{"formula": "YZr2Rh3", "sg": "P4/mmm, #123", "xc": "HISS+SOC", "calculated Eg [eV]": 0.00}
{"formula": "In3GaP3Sb", "sg": "Pmm2, #25", "xc": "DFT-PBEsol", "min. optical phonon freq. at Γ (imag. as negative) [cm^-1]": 40.58, "lattice thermal conductivity at room temperature, averaged over x, y and z [W/mK]": 12.05, "mean phonon thermal conductivity κph at room temperature, excluding phonon-isotope scattering [W/mK]": 12.15}